First-principles data

We ran a dielectric-dependent hybrid + spin-orbit coupling on the junction between PbZrO3 and KTaO3 (substrate: La0.5Bi0.5Sc0.75In0.25O3(001)) and found that its hole barrier from the first layer into the second layer is 0.833 eV, its theoretical bandgap of the first layer is 3.429 eV and its theoretical bandgap of the second layer is 3.628 eV.
We ran HSE06 + spin-orbit coupling on the junction between Mg0.75Hg0.25Te and InSb (substrate: Mg0.75Hg0.25Te(110)) and found that its hole barrier from the first layer into the second layer is -1.196 eV, its theoretical bandgap of the first layer is 1.845 eV and its theoretical bandgap of the second layer is 0.109 eV.